Ti6CO2 in Pnnm, (001) surface, 13.3 Å film
functional: r2SCAN
surface energy: 2.04 J/m2

delta-AuSn, Ni at the Au position, 1 in 16
functional: r2SCAN+rVV10
substitution energy: -0.11 eV

Ba2Ta2O7 in #12
functional: r2SCAN
mean electron effective mass: 0.54 m_e

TaWCo4 in #186
functional: PBEsol
lowest optical phonon at the zone centre (negative if imaginary): 46.01 cm⁻¹

Co2GaGe2 in #164
functional: MACE-MPA-0 (machine-learned potential)
shear modulus (Hill average): 60.39 GPa
Young's modulus (Hill average): 159.3 GPa
elastic constant C11: 214.0 GPa
elastic constant C12: 92.45 GPa
elastic constant C13: 107.4 GPa
elastic constant C33: 296.1 GPa

CuAl3 in #166
functional: optB86b-vdW
density of states within about 0.2 eV of the Fermi level: 0.365 states/eV per atom

YPdBC in #129, neutral antisite Pd on the Y sublattice, 32-atom cell, from the pure elements
functional: r2SCAN+rVV10
formation energy: 5.12 eV

Y2Pd2In, thin film exposing the (100) face, about 8 Å thick
functional: r2SCAN
density of states within about 0.2 eV of the Fermi level: 0.617 states/eV per atom

ZrGeSiN4 in #24, neutral Li in an interstitial position, 28-atom cell, from the pure elements
functional: HSE06
remark: doubtful: it includes the strain energy of another functional's geometry
formation energy: 2.19 eV

SrPd2Si2, thin film exposing the (100) face, about 8 Å thick, with Zn for the outermost Pd
functional: HSE06
density of states within about 0.2 eV of the Fermi level: 0.270 states/eV per atom

Y3Ni8Ag in #160
functional: PBEsol
density of states within about 0.4 eV of the Fermi level: 0.843 states/eV per atom

LiInSi2O6 in #15, (001)-oriented surface, 7.6 Å film
functional: HSE12
remark: doubtful: it includes the strain energy of another functional's geometry
surface energy: 1.47 J/m2